Calculated properties

1. Si(100)-(2×1) with one H on each dimer atom and adsorbed Co(CO)₃(NO), coverage 0.85 per nm², reacted: 1 of its O on 1 Si, its N on 1 Si, inserted into a surface bond, and in the surface 1 Si-Si bond opened: ωB97M-V//r²SCAN+rVV10 (remark: not checked against measurements; other products may be lower) reactive adsorption energy from the gas (negative if exothermic) -1.32 eV
2. XeF₂ on hydroxylated monoclinic HfO₂(1̄11) with 2.3 terminal and 2.3 bridging OH per nm², coverage 0.76 per nm², reacted: split into Xe (on Hf) and 2 × F (on Hf), 2 Xe-F bonds opened: rev-vdW-DF2//r²SCAN+rVV10 (remark: not checked against measurements; other products may be lower) reactive adsorption energy from the gas (negative if exothermic) -3.04 eV
3. SiCl₄ adsorbed on a bare GaN(101̄0) slab, coverage 1.01 per nm², reacted: split into SiCl3 (on Ga and N) and Cl (on Ga), 1 Si-Cl bond opened: RPBE-D3//r²SCAN+rVV10 (remark: not checked against measurements; other products may be lower) reactive adsorption energy from the gas (negative if exothermic) -2.65 eV
4. NH₃ adsorption complex on hydroxylated rutile SnO₂(110) (4.7 terminal OH/nm², 4.7 bridging OH/nm²), coverage 0.78 per nm², reacted: NH4 (with H from the surface, unbound): HSE06-D3//r²SCAN+rVV10 (remark: not checked against measurements; depends on the slab's thickness; other products may be lower) reactive adsorption energy from the gas (negative if exothermic) -0.67 eV
5. TiCl₄(ads) on bare monoclinic-phase ZrO₂(001), coverage 0.93 per nm², reacted: split into TiCl3 (on O and Zr) and Cl (on Zr), 1 Ti-Cl bond opened: HSE06-D3//r²SCAN+rVV10 (remark: not checked against measurements; the surface is metastable, as it has a lower form; other products may be lower) reactive adsorption energy from the gas (negative if exothermic) -4.54 eV
6. HfCl4 adsorbed on amorphous Al2O3 with 7.2 F per nm², coverage 0.90 per nm², reacted: split into HfCl3 (on F and O) and Cl (on Al), 1 Hf-Cl bond opened: rev-vdW-DF2//r²SCAN+rVV10 (remark: not checked against measurements; one small patch, and a learned potential made the glass; the surface is metastable, as it has a lower form; other products may be lower) reactive adsorption energy from the gas (negative if exothermic) -1.42 eV
7. atomic Cl adsorbed on α-cristobalite SiO2(101) with 4.9 Si-H per nm², coverage 0.61 per nm², reacted: on 1 Si, H came loose from the slab, and in the surface 1 Si-H bond opened: ωB97M-V//r²SCAN+rVV10 (remark: not checked against measurements; other products may be lower) reactive adsorption energy from the gas (negative if exothermic) -0.77 eV
8. MeSH adsorbed on W(110), with half a layer of O in threefold hollows (2×1), coverage 0.88 per nm², reacted: split into CH3S (on W) and H (on W), 1 S-H bond opened: RPBE (remark: not checked against measurements; other products may be lower) reactive adsorption energy from the gas (negative if exothermic) -1.43 eV
9. BCl₃/a-InGaZnO₄, clean amorphous surface, coverage 0.86 per nm², reacted: split into BCl2 (on O and Zn) and Cl (on Ga), 1 B-Cl bond opened: ωB97M-V//r²SCAN+rVV10 (remark: not checked against measurements; one small patch, and a learned potential made the glass; other products may be lower) reactive adsorption energy from the gas (negative if exothermic) -3.36 eV
10. MoF₆ on amorphous Si₃N₄ bearing NH₂ and NH at 4.3 and 4.3 per nm², respectively, coverage 0.86 per nm², reacted: split into MoF5 (on N) and F (on Si), 1 Mo-F bond opened: HSE06-D3//r²SCAN+rVV10 (remark: not checked against measurements; one small patch, and a learned potential made the glass; the surface is metastable, as it has a lower form; other products may be lower) reactive adsorption energy from the gas (negative if exothermic) -3.67 eV
11. MoO₂Cl₂ adsorbed on the hydrogen-terminated Si₀.₅Ge₀.₅(100) surface with a (2×1) dimer reconstruction and a single H on each dimer atom, coverage 0.82 per nm², reacted: split into MoOHCl2 (with H from the surface, on Ge) and O (on Si), 1 Mo-O bond opened: HSE06-D3//r²SCAN+rVV10 (remark: not checked against measurements; one random arrangement of the alloy; other products may be lower) reactive adsorption energy from the gas (negative if exothermic) -1.54 eV
12. WCl₆ adsorbed on a bare anatase TiO₂(101) slab, coverage 0.86 per nm², reacted: split into WCl5 (on O and Ti) and Cl (on Ti), 1 W-Cl bond opened: rev-vdW-DF2//r²SCAN+rVV10 (remark: not checked against measurements; other products may be lower) reactive adsorption energy from the gas (negative if exothermic) -1.39 eV